Simulation summary

Sr5ZnGa6S15 [Ama2] was studied in r2SCAN meta-GGA, where its 3d orbital population per Zn atom (occupied states) equals 10, its occupied Zn 3d band center relative to the valence band maximum equals -5.46 eV, its 4s orbital population per Ga atom (occupied states) equals 0.9, its occupied Ga 4s band center relative to the valence band maximum equals -7.60 eV, its 4p orbital population per Ga atom (occupied states) equals 1.8 and its 3p orbital population per S atom (occupied states) equals 4.9.
K5Pb2S5 [C2/m] was studied in r2SCAN+rVV10, where its 3p orbital population per K atom (occupied states) equals 6.0, its normalized first moment of the occupied K 3p projected density of states about E_F equals -14.34 eV, its 6s orbital population per Pb atom (occupied states) equals 1.8, its normalized first moment of the occupied Pb 6s projected density of states about E_F equals -7.97 eV, its 6p orbital population per Pb atom (occupied states) equals 1.8 and its 3p orbital population per S atom (occupied states) equals 5.0.
Pd6 V1 Zn1 [P4/mmm] was studied in r2SCAN meta-GGA, where its 3d orbital population per V atom (occupied states) equals 3.7, its normalized first moment of the occupied V 3d projected density of states about E_F equals -2.21 eV, its 4d orbital population per Pd atom (occupied states) equals 9.3, its normalized first moment of the occupied Pd 4d projected density of states about E_F equals -2.91 eV, its 3d orbital population per Zn atom (occupied states) equals 10 and its normalized first moment of the occupied Zn 3d projected density of states about E_F equals -6.99 eV.
Au1 S2 Tl1 [P4/mbm] was studied in r2SCAN+rVV10, where its 6s orbital population per Tl atom (occupied states) equals 1.9, its normalized first moment of the occupied Tl 6s projected density of states about E_F equals -4.91 eV, its 6p orbital population per Tl atom (occupied states) equals 1.0, its 5d orbital population per Au atom (occupied states) equals 9.1, its normalized first moment of the occupied Au 5d projected density of states about E_F equals -5.39 eV and its 3p orbital population per S atom (occupied states) equals 4.5.
In2 K2 O6 Pb1 [C2/m] was studied in r2SCAN meta-GGA, where its 3p orbital population per K atom (occupied states) equals 6.0, its occupied K 3p band center relative to the valence band maximum equals -11.80 eV, its 6s orbital population per Pb atom (occupied states) equals 1.0, its occupied Pb 6s band center relative to the valence band maximum equals -6.29 eV, its 6p orbital population per Pb atom (occupied states) equals 0.9 and its occupied Pb 6p band center relative to the valence band maximum equals -2.66 eV.
BiNiNbO5 [P-1] was studied in r2SCAN+U, where its 4d orbital population per Nb atom (occupied states) equals 2.7, its occupied Nb 4d band center relative to the valence band maximum equals -3.60 eV, its 2p orbital population per O atom (occupied states) equals 4.9 and its occupied O 2p band center relative to the valence band maximum equals -2.67 eV.
Bi1 S1 [Cm] was studied in r2SCAN+rVV10, where its 6s orbital population per Bi atom (occupied states) equals 1.9, its normalized first moment of the occupied Bi 6s projected density of states about E_F equals -10.85 eV, its 6p orbital population per Bi atom (occupied states) equals 2.5, its 3p orbital population per S atom (occupied states) equals 4.7 and its normalized first moment of the occupied S 3p projected density of states about E_F equals -3.24 eV.
Au1 Cs1 O8 S2 [P2_1/c] was studied in r2SCAN meta-GGA, where its 2p orbital population per O atom (occupied states) equals 4.8 and its occupied O 2p band center relative to the valence band maximum equals -2.98 eV.
Within r2SCAN+rVV10, TlThCl5 [Immm] is found to have a 6s orbital population per Tl atom (occupied states) of 2.0, an occupied Tl 6s band center relative to the valence band maximum of -2.71 eV, a 6p orbital population per Tl atom (occupied states) of 0.6, a 6d orbital population per Th atom (occupied states) of 2.0, a 5f orbital population per Th atom (occupied states) of 0.6 and an occupied Th 5f band center relative to the valence band maximum of -1.37 eV.
Within r2SCAN meta-GGA, Hf1 Pd1 Rh2 [P4/mmm] is found to have a 5d orbital population per Hf atom (occupied states) of 2.8, a normalized first moment of the occupied Hf 5d projected density of states about E_F of -2.95 eV, a 4d orbital population per Rh atom (occupied states) of 8.3, a normalized first moment of the occupied Rh 4d projected density of states about E_F of -2.50 eV, a 4d orbital population per Pd atom (occupied states) of 9.1 and a normalized first moment of the occupied Pd 4d projected density of states about E_F of -3.55 eV.
Within r2SCAN meta-GGA, As2 Fe1 Hf6 [P-62m] is found to have a 5d orbital population per Hf atom (occupied states) of 3.1, a normalized first moment of the occupied Hf 5d projected density of states about E_F of -2.07 eV, a 3d orbital population per Fe atom (occupied states) of 6.8, a normalized first moment of the occupied Fe 3d projected density of states about E_F of -2.17 eV, a 4s orbital population per As atom (occupied states) of 1.5 and a normalized first moment of the occupied As 4s projected density of states about E_F of -12.04 eV.
Nb1 Sn1 V1 [I4mm] was studied in r2SCAN meta-GGA, where its 5p orbital population per Sn atom (occupied states) equals 2.8 and its normalized first moment of the occupied Sn 5p projected density of states about E_F equals -3.53 eV.
Al1 Si1 Y1 [I4_1md] was studied in r2SCAN meta-GGA, where its 4d orbital population per Y atom (occupied states) equals 2.3, its normalized first moment of the occupied Y 4d projected density of states about E_F equals -2.52 eV, its 3p orbital population per Al atom (occupied states) equals 2.2, its normalized first moment of the occupied Al 3p projected density of states about E_F equals -4.05 eV, its 3p orbital population per Si atom (occupied states) equals 3.1 and its normalized first moment of the occupied Si 3p projected density of states about E_F equals -3.71 eV.
Within r2SCAN meta-GGA, B4 Co4 Ta1 Y1 [P4/mmm] is found to have a 4d orbital population per Y atom (occupied states) of 2.1, a normalized first moment of the occupied Y 4d projected density of states about E_F of -3.02 eV, a 5d orbital population per Ta atom (occupied states) of 3.8, a normalized first moment of the occupied Ta 5d projected density of states about E_F of -3.61 eV, a 3d orbital population per Co atom (occupied states) of 7.8 and a normalized first moment of the occupied Co 3d projected density of states about E_F of -2.35 eV.
Within r2SCAN meta-GGA, Ta2RuPd [P4/mmm] is found to have a 5d orbital population per Ta atom (occupied states) of 3.9, a normalized first moment of the occupied Ta 5d projected density of states about E_F of -2.71 eV, a 4d orbital population per Ru atom (occupied states) of 7.2, a normalized first moment of the occupied Ru 4d projected density of states about E_F of -3.04 eV, a 4d orbital population per Pd atom (occupied states) of 9.2 and a normalized first moment of the occupied Pd 4d projected density of states about E_F of -3.92 eV.
Within r2SCAN meta-GGA, Al1 In5 Sr1 [P4/mmm] is found to have a 5s orbital population per In atom (occupied states) of 1.3, a normalized first moment of the occupied In 5s projected density of states about E_F of -4.93 eV, a 5p orbital population per In atom (occupied states) of 1.9, a normalized first moment of the occupied In 5p projected density of states about E_F of -2.84 eV, a 3p orbital population per Al atom (occupied states) of 2.2 and a normalized first moment of the occupied Al 3p projected density of states about E_F of -4.04 eV.
Within r2SCAN meta-GGA, Al4 Ca2 Ga3 Pd1 [P-4m2] is found to have a 3p orbital population per Al atom (occupied states) of 2.2 and a normalized first moment of the occupied Al 3p projected density of states about E_F of -3.47 eV.
Within r2SCAN+rVV10, I6 K3 Na1 Tl2 [C2/m] is found to have a 3p orbital population per K atom (occupied states) of 6.0, an occupied K 3p band center relative to the valence band maximum of -12.86 eV, a 6s orbital population per Tl atom (occupied states) of 2.0, an occupied Tl 6s band center relative to the valence band maximum of -3.65 eV, a 6p orbital population per Tl atom (occupied states) of 1.0 and a 5p orbital population per I atom (occupied states) of 5.6.
Within r2SCAN+rVV10, C13H14ClN3O2 [P2_1] is found to have a 2p orbital population per C atom (occupied states) of 2.8, an occupied C 2p band center relative to the valence band maximum of -4.91 eV, a 1s orbital population per H atom (occupied states) of 0.7, an occupied H 1s band center relative to the valence band maximum of -5.19 eV, a 2p orbital population per O atom (occupied states) of 4.7 and an occupied O 2p band center relative to the valence band maximum of -3.67 eV.
Nb4Al2C [Fd-3m] was studied in r2SCAN meta-GGA, where its 4d orbital population per Nb atom (occupied states) equals 4.2, its normalized first moment of the occupied Nb 4d projected density of states about E_F equals -2.40 eV, its 3p orbital population per Al atom (occupied states) equals 2.2, its normalized first moment of the occupied Al 3p projected density of states about E_F equals -2.76 eV, its 2p orbital population per C atom (occupied states) equals 3.2 and its normalized first moment of the occupied C 2p projected density of states about E_F equals -3.77 eV.
Within r2SCAN meta-GGA, ScMnCoSi2 [I-4m2] is found to have a 3p orbital population per Si atom (occupied states) of 3.2 and a normalized first moment of the occupied Si 3p projected density of states about E_F of -3.81 eV.
Tb4GaSbS9 [Aea2] was studied in r2SCAN meta-GGA, where its 5d orbital population per Tb atom (occupied states) equals 1.8, its 4s orbital population per Ga atom (occupied states) equals 0.9, its occupied Ga 4s band center relative to the valence band maximum equals -7.49 eV, its 4p orbital population per Ga atom (occupied states) equals 1.7, its 5s orbital population per Sb atom (occupied states) equals 1.8 and its occupied Sb 5s band center relative to the valence band maximum equals -7.97 eV.
Ru2 Sc1 Ta1 [Fm-3m] was studied in r2SCAN meta-GGA, where its 3d orbital population per Sc atom (occupied states) equals 1.8, its normalized first moment of the occupied Sc 3d projected density of states about E_F equals -2.91 eV, its 5d orbital population per Ta atom (occupied states) equals 3.7, its normalized first moment of the occupied Ta 5d projected density of states about E_F equals -3.26 eV, its 4d orbital population per Ru atom (occupied states) equals 7.4 and its normalized first moment of the occupied Ru 4d projected density of states about E_F equals -3.03 eV.
Within r2SCAN meta-GGA, Ir2 La6 N1 Pt1 [P2_1/c] is found to have a 5d orbital population per La atom (occupied states) of 2.0, a normalized first moment of the occupied La 5d projected density of states about E_F of -2.27 eV, a 4f orbital population per La atom (occupied states) of 0.2, a normalized first moment of the occupied La 4f projected density of states about E_F of -2.23 eV, a 5d orbital population per Ir atom (occupied states) of 8.0 and a normalized first moment of the occupied Ir 5d projected density of states about E_F of -2.47 eV.